Computed values

compound	system	method	remark	segregation energy from the same sort of site in bulk NiSi (negative if bound) (most stable site) [eV]
carbon substituted for silicon at the (011) twin boundary in MnP-structured NiSi	GB solute coverage = 1.51 atoms nm⁻²	RPBE	not checked against measurements	-0.32